According to r²SCAN, Ir4CuB3 [Pmmm, #47] has a net spin moment of 0.00 μ_B/atom.
At the r2SCAN+rVV10 level, Ta2NiSe4 [P-3m1, #164] (remark: the magnetic order is undecided) shows a net spin moment of 0.00 μ_B/atom.
According to r²SCAN, normal spinel Mg2SnO4 has a net spin moment of 0.00 μ_B/atom.
According to r²SCAN, Ho2InSe [Cmcm, #63] (remark: 4f moments left out) has a net spin moment of 0.00 μ_B/atom.
According to r²SCAN, ordered W0.75Mo0.25S2 [P-6m2, #187] has a net spin moment of 0.00 μ_B/atom.
At the HSE level, double perovskite Sr2CaTeO6 shows a net spin moment of 0.00 μ_B/atom.
At the HSE level, M-type LuTaO4 shows a net spin moment of 0.00 μ_B/atom.
At the r2SCAN+U level, Li2V3Si3O10 [C2/c, #15] (remark: the magnetic order is undecided) shows a net spin moment of 0.17 μ_B/atom.